First-principles data

AlGaBeGeN4 (I-4, #82); DD-RSH-CAM with spin-orbit coupling; calculated band gap: 5.18 eV
GaMgBaLiSiN4 (I-4, #82); an estimate of Ce³⁺'s light (r2SCAN+U ΔSCF and a learned potential's force constants); estimated Stokes shift of Ce³⁺: 0.17 eV; estimated width of each of Ce³⁺'s two emission bands at 300 K: 171 meV
ordered Ga0.2Al0.8N (Cmc21, #36), Na interstitial; r2SCAN, against HSE06's band edges; defect's donor level, below the conduction-band bottom: 0.38 eV; defect's deepest level, from the nearer band edge: 0.38 eV
Sr3ThAl8 (Pmma); r²SCAN; volume: 24.5 Å³/atom
Er2SrSe4 (Pnma, #62); r2SCAN+rVV10; energy of formation: -2.28 eV/atom
GeS (germanium monosulfide) (P63mc, #186), (10-11) slab; r2SCAN+rVV10 (remark: perhaps lowered by a distortion); surface energy: 0.30 J/m2
Zn10LiCs8AsS16 (P1, #1); HSE; calculated band gap with spin-orbit coupling: 3.05 eV
Ca7Zn8PdO16 (Pmn21); r2SCANh; net moment: 0.00 μB/atom
Ba4N2I (R-3m); r2SCAN+rVV10; net moment: 0.00 μB/atom
Ge31TcTe32 (R3m, #160); r2SCAN+rVV10; energy of formation: -0.02 eV/atom
Li2Cs3GeAsP2 (C2/m, #12); rev-vdW-DF2; volume: 27.8 Å³/atom
Cu4AgAu3 (I4/mmm), (101) surface; the study of adsorption in HSE06 (starting from r2SCAN's structures) (remark: on one of two sides that nearly tie); adsorption energy of OH by HSE06: 0.38 eV; adsorption energy of O less that of OH by HSE06: 1.39 eV
BaBr2F8 (barium tetrafluorobromate) (I-4, #82); r²SCAN; bulk modulus: 21 GPa
Mo11Ta12CuO48 (C2, #5); PBE0; volume: 11.8 Å³/atom
ZnCdRb2H2Te2 (P21/m, #11); an optimally tuned hybrid (PBE-based, with a spin-orbit correction); calculated excess of the least direct gap over the band gap, by the optimally tuned hybrid: 0.03 eV
RhSe2 (rhodium diselenide) (Pnma, #62); r²SCAN; bulk modulus: 102 GPa
AlNb4C2 (P63/mmc, #194), neutral C vacancy; r²SCAN; change of the net moment by a vacancy: 0.00 μB
Sn14ZnPd15La18 (Amm2, #38); r²SCAN; density: 7.84 g/cm³; energy above competing phases: 95 meV/atom; cohesive energy: 4.60 eV/atom; states at Fermi level: 0.66 per eV per atom
SiSe2 (silicon diselenide) (P21/c, #14); r2SCAN+D4; energy of formation: -0.51 eV/atom; vs experimental value: SiSe2 (phase not stated): formation enthalpy -177.6 kJ/mol, or -0.6136 eV/atom (single crystal, 298.15 K, fluorine combustion calorimetry)
Al3CuSc2 (0001) (R-3m, #166); r²SCAN; surface energy: 1.71 J/m2
Sc3Rb3Po2Se4 (C2/m, #12); HSE; calculated band gap: 1.88 eV
Zr5U4C9 (10-2) (C2/m, #12); r²SCAN; work function: 2.90 eV
NaLi4Mg4Zn5BeAl5Te20 (P1), (4-23) surface; r²SCAN; surface energy: 0.36 J/m2
OsV4 (R-3m, #166); r²SCAN; energy of formation: -0.36 eV/atom
Pb5Zr2Ti3O15 (Pmm2); r²SCAN; density: 7.76 g/cm³; energy above competing phases: 27 meV/atom; cohesive energy: 5.88 eV/atom
Pd2CsAs2 (C2/m, #12); GGA-PBEsol; volume: 25.7 Å³/atom
RuAsP (Pmn21, #31); r²SCAN; calculated band gap: 0.60 eV; vs experimental value: RuAsP (phase not stated): band gap 0.8 eV
Lu14Si14O47 (Cm, #8), compare: mixture; GGA-PBEsol; volume in PBEsol: 12.71 Å³ per atom; formation energy in PBEsol: -3.205 eV per atom
Hf2AlLiN4 (Pc, #7); r²SCAN; shear modulus: 84 GPa; Young's modulus: 214 GPa
BeTa3B5 (P-62m, #189); r²SCAN; shear modulus: 241 GPa; Young's modulus: 568 GPa
A15 OsMo3 (100), slab: large; the study of adsorption in BEEF-vdW (on RPBE's structures); spread of the adsorption energy of N over BEEF-vdW's ensemble: 0.32 eV; spread of the adsorption energy of O over BEEF-vdW's ensemble: 0.18 eV; spread of the adsorption energy of N less that of O over BEEF-vdW's ensemble: 0.37 eV
Mg2CuLiRb2Te4 (C222, #21); r2SCAN+rVV10; volume: 30.4 Å³/atom